Formula; Symmetry; System; Functional; Remark; Result; experiment
lanthanum rhodium germanide La₂Rh₃Ge; R-3m, No. 166; -; DFT-r2SCAN; -; "density of states N(E) averaged over approximately E_F ± 0.2 eV 0.471 states/eV per atom; polarization-averaged intraband plasma energy 4.431 eV; free-carrier plasma energy in the ab plane 3.966 eV; ω_p ∥ c 5.238 eV; bulk resistivity × MFP, directional mean 14.10 10⁻¹⁶ Ω m²; in-plane ρ_0 × λ (⊥ c) 16.71 10⁻¹⁶ Ω m²"; -
intermetallic WCu₄; I4/m, No. 87; -; vdW-DF3-opt1; -; density of states N(E) averaged over approximately E_F ± 0.2 eV 0.713 states/eV per atom; -
intermetallic AlSc₂Hf; P4/mmm, No. 123; -; WC; -; "density of states N(E) averaged over approximately E_F ± 0.2 eV 0.911 states/eV per atom; mean Fermi velocity ⟨v_F⟩ 2.965 10⁵ m/s"; -
Sc2ZnGa; P4/mmm; -; DFT-HSE06; -; "density of states N(E) averaged over approximately E_F ± 0.2 eV 0.450 states/eV per atom; mean Fermi velocity ⟨v_F⟩ 5.157 10⁵ m/s"; -
intermetallic TaNb₂Mo₅; I4/mmm, No. 139; -0.5% biaxial strain parallel to (001); DFT-PBEsol; -; "density of states N(E) averaged over approximately E_F ± 0.2 eV 0.529 states/eV per atom; energy difference ΔE with respect to the unstrained lattice 1.133 meV per atom; avg. in-plane stress (+ = tension) -2.325 GPa"; -
β-Ni₄Mo; -; -; DFT-PBEsol; -; "density of states N(E) averaged over approximately E_F ± 0.2 eV 1.030 states/eV per atom; polarization-averaged intraband plasma energy 3.249 eV; ω_p ∥ c 3.738 eV; bulk resistivity × MFP, directional mean 10.33 10⁻¹⁶ Ω m²; in-plane ρ_0 × λ (⊥ c) 11.56 10⁻¹⁶ Ω m²; ρ_0λ along c 8.516 10⁻¹⁶ Ω m²"; -
Ca2YS3; P-3m1; -1.5% uniaxial strain along [0001]; DFT-PBEsol; -; "density of states N(E) averaged over approximately E_F ± 0.2 eV 0.219 states/eV per atom; energy difference ΔE with respect to the unstrained lattice 1.444 meV per atom; uniaxial stress (tension positive) -1.409 GPa"; -
intermetallic CaAuBi; P6₃mc, No. 186; -; DFT (LDA); -; density of states N(E) averaged over approximately E_F ± 0.2 eV 0.163 states/eV per atom; -
B20 chromium monosilicide; -; -; DFT-PBEsol; -; "density of states N(E) averaged over approximately E_F ± 0.2 eV 1.048 states/eV per atom; polycrystalline shear modulus in the Voigt-Reuss-Hill approximation 135.4 GPa; E_Hill 337.6 GPa; elastic stiffness constant C11 408.1 GPa; elastic stiffness constant C12 128.9 GPa; elastic stiffness constant C44 132.7 GPa"; Young's modulus 269.78 GPa
ZrWS₂Se₂; P3m1, No. 156; (0001)-plane biaxial strain: +1.6%, cell clamped out of plane; rVV10; -; "density of states N(E) averaged over approximately E_F ± 0.2 eV 0.345 states/eV per atom; energy difference ΔE with respect to the unstrained lattice 6.816 meV per atom; avg. in-plane stress (+ = tension) 2.982 GPa"; -
La6InSn3; Pmm2; -; vdW-DF-cx; doubtful; density of states N(E) averaged over approximately E_F ± 0.2 eV 1.141 states/eV per atom; -
intermetallic Cr₂Mn₃Al; P4/mmm, No. 123; -; DFT-r2SCAN; -; density of states N(E) averaged over approximately E_F ± 0.2 eV 0.493 states/eV per atom; -